Calculated properties

formula & symmetry & case & functional & remark & result \\
\hline
reaction AlH2(acac)* → AlH(acac)* + H* on Al-terminated NiAl(100) & - & acac: acetylacetonate & harmonic transition-state theory on RPBE//rev-vdW-DF2 & - & log10 of the backward rate constant in s⁻¹ (300 °C, per site at unit coverages) 10.3; log10 of the reaction probability per collision from the gas (300 °C) 0.0 \\
substitutional Ti on the Sc sublattice at the Al₃Sc(111)/N-terminated wurtzite AlN(0001̄) coincidence interface & - & one impurity atom per 1.16 nm², near-coincidence match of 4:13 surface cells, in-plane rotation 13.9°, misfit accommodated by straining AlN 3.2% and 3.2% & RPBE & not checked against measurements; an idealized interface, with no sites tried inside the AlN & segregation energy from a substitutional site in bulk Al3Sc (negative if bound) (most stable site) 0.05 eV \\
4H-SiC & P63mc & Re on C's site, 4H polytype, quasi-cubic (k) C site, charge +1, 2 unpaired electrons, Re relaxed off the site, no free-carrier scattering, averaged over directions & r2SCAN + T-matrix and Boltzmann transport & this method missed its lab check on dopants that give free carriers; the defect's scattering is probably a little low; leaves out scattering by the defect's spin or reorientation & threshold defect concentration (lowering the lattice thermal conductivity at 300 K by 10%) 9.5e+17 cm⁻³; threshold defect concentration (lowering the lattice thermal conductivity at 300 K by 50%) 2.1e+19 cm⁻³ \\
α-AlF3(01-12) at its sixfold site & - & vacancy left by removing a top Al atom (originally bonded to 6 F) and 3 F, 1.92 nm² cell & rev-vdW-DF2//r2SCAN+rVV10 & not checked against measurements & change in energy once the other metal atoms can change sites -0.43 eV \\
clean (1̄11) surface of ZrO₂ in the monoclinic phase & - & band of the Mo-O stretch of O bonded to Mo and two Zr (one mode per cell) at the reacting site after the step MoO2Cl2 → MoO2Cl* + Cl*, A_cell = 1.3 nm² & r2SCAN+rVV10 & the product may have lower forms & mean length of the stretching bonds 1.838 Å; Cartesian force constant between the bond's two atoms (along the bond) 22.2 eV/Å² \\
zinc-blende ZnS & F-43m & interstitial Ar & r2SCAN & - & Bader charge of the Ar atom (defect charge +2) -0.03 e; Bader charge of the Ar atom (defect charge 0) -0.10 e \\
amorphous Si₃N₄ functionalized with NH₂ (4.3/nm²) and NH (4.3/nm²) & - & etch step (*N)3SiF + HF(g) + H2O(g) → (*N)2SiF2 + *NH + H2O(g) (HF breaking the Si-N back bond, with H2O as the proton's relay), central Si with r(Si–F) = 1.61 Å and r(Si–N) = 1.74, 1.74, 1.75 Å before reaction, scissile bond 1.74 Å, A_cell = 1.16 nm² & transition-state theory on r2SCAN+rVV10 & this method missed its lab check on barriers; a higher saddle may lie on the way; a lower path may exist; its edge-sharing tetrahedra may be unusually reactive; one patch of a glass that a learned potential made; one site of one small amorphous model; the surface is metastable, as it has a lower form & log10 of the rate constant of crossing the barrier in s⁻¹ (from the adsorbed state, 25 °C) -24.6; log10 of the rate constant of crossing the barrier in s⁻¹ (from the adsorbed state, 250 °C) -8.1; log10 of the rate constant of crossing the barrier in s⁻¹ (from the adsorbed state, 600 °C) 0.7 \\
Ta₂N (tantalum heminitride) & P3̄1m, no. 162 & vacancy-mediated K diffusion, occupying the Ta lattice site, associated with a missing Ta atom & r2SCAN & - & Bader charge of K (in the lowest state) 0.60 e; magnetic moment of K (in the lowest state) 0 μB; relaxation volume (in the lowest state) -0.4 Å³; shortest K-N distance (in the lowest state) 2.64 Å; shortest K-Ta distance (in the lowest state) 2.76 Å \\
the reaction SiH3CH3* → SiH2CH3* + H* on Si-terminated PtSi(011) (axes b < a < c) precovered with 3.8 CH2CHCH2 per nm² & - & 1.58 nm² cell & harmonic transition-state theory on rev-vdW-DF2 & this method missed its lab check on clean surfaces' barriers & log10 of the forward rate constant in s⁻¹ (200 °C) 1.9; log10 of the forward rate constant in s⁻¹ (300 °C) 3.5; log10 of the forward rate constant in s⁻¹ (400 °C) 4.7; log10 of the backward rate constant in s⁻¹ (300 °C, per site at unit coverages) 1.6; log10 of the reaction probability per collision from the gas (300 °C, if the layer doesn't block it) -8.7 \\
monoclinic hafnium dioxide & - & Pd_{Hf}, charge +1, spin 1/2, about C1 symmetry, nucleus: Hf with 7 O at 2.04 to 2.26 Å, 4.73 Å from the atom with the most spin & HSE06 & - & net spin on the atom (in its Voronoi cell) 0.001 electrons \\
gaseous SiMe(OMe)3 & - & name: trimethoxy(methyl)silane & G0W0@ωB97X-D3(BJ)//ωB97X-D3(BJ) & - & binding energy of occupied level 13 (counted from the highest, with levels of like energy grouped) 17.9 eV \\
F_O in amorphous In-Ga-Zn-O (In:Ga:Zn = 2:1:2) & - & averaged over sites & HISS & a learned potential made the glass; not checked against measurements; some sites trap no further electrons; some of its traps are shallow in r2SCAN, and may ionise in a larger cell & transition level below conduction band (+1/-1) -0.74 eV \\